Simulation summary

We ran r²SCAN on Tl4CdHgTe4 in P2/m (remark: doubtful: it relaxed to a cell whose proportions differ from the given one's by over 8%) and found that its extinction coefficient at 193 nm is 1.646.
When cubic KNbO3 (-1% axial strain in the [001] direction) is calculated with r²SCAN (remark: doubtful: two programs disagree under PBEsol), the extinction coefficient at 193 nm is 0.299.
We ran HLE16 on Ga2SiSe in I-42d and found that its extinction coefficient at 193 nm is 2.481 and its n_avg (long-wavelength limit, mean over directions) is 3.111.
When CdZn3O4 in R-3m is calculated with PBEsol, the extinction coefficient at 193 nm is 0.853.
When SnO2 in Ama2 is calculated with r²SCAN (remark: doubtful: two programs disagree under PBEsol), the extinction coefficient at 193 nm is 0.307.
We ran G0W0+BSE on Ruddlesden–Popper K3Cd2F7 in I4/mmm and found that its extinction coefficient at 193 nm is 0.000.
We ran PBEsol on Cu3NbSe3Te in R3m and found that its extinction coefficient at 193 nm is 1.354.
We ran PBEsol on Tl2LiAgBr2Cl2 in Pmm2 and found that its extinction coefficient at 193 nm is 1.328.
When Au in Fm-3m (-0.75% biaxial strain parallel to (111)) is calculated with PBEsol, the extinction coefficient at 193 nm is 1.385.
We ran HSE06 on InAlW2O8 in P-3m1 (remark: doubtful: two programs disagree under PBEsol) and found that its extinction coefficient at 193 nm is 0.331.